First-principles data

Ba3Cu2Sb4 (space group C2/m)
functional: r2SCAN+rVV10
states at Fermi level with spin-orbit coupling: 0.42 per eV per atom

Sr2NiPt4Sn3 (space group P-4m2)
functional: r2SCAN meta-GGA
states at Fermi level with spin-orbit coupling: 0.52 per eV per atom

Heusler ScPd2Sn
functional: r2SCAN meta-GGA
states at Fermi level with spin-orbit coupling: 0.43 per eV per atom

α-TiAu
functional: r2SCAN meta-GGA
states at Fermi level with spin-orbit coupling: 0.52 per eV per atom

Ca5ZnPb3 (space group P63/mcm)
functional: r2SCAN meta-GGA
states at Fermi level with spin-orbit coupling: 0.68 per eV per atom

Ta2GeC (space group R3m)
functional: r2SCAN meta-GGA
states at Fermi level with spin-orbit coupling: 0.23 per eV per atom

FePt2 (space group P63/mmc)
functional: r2SCAN meta-GGA
states at Fermi level with spin-orbit coupling: 0.67 per eV per atom
cohesive energy with spin-orbit coupling: 5.19 eV/atom

Y5BiTe5 (space group C2/m)
functional: r2SCAN+rVV10
states at Fermi level with spin-orbit coupling: 0.33 per eV per atom

Sr2AuSi (space group Amm2)
functional: r2SCAN meta-GGA
states at Fermi level with spin-orbit coupling: 0.48 per eV per atom

PtGaAl4 (space group I41/amd)
functional: r2SCAN meta-GGA
states at Fermi level with spin-orbit coupling: 0.21 per eV per atom

Au2BiP2 (space group Cmcm)
functional: r2SCAN meta-GGA
states at Fermi level with spin-orbit coupling: 0.36 per eV per atom

Ag7Te5 (space group C2/m)
functional: r2SCAN+rVV10
states at Fermi level with spin-orbit coupling: 0.44 per eV per atom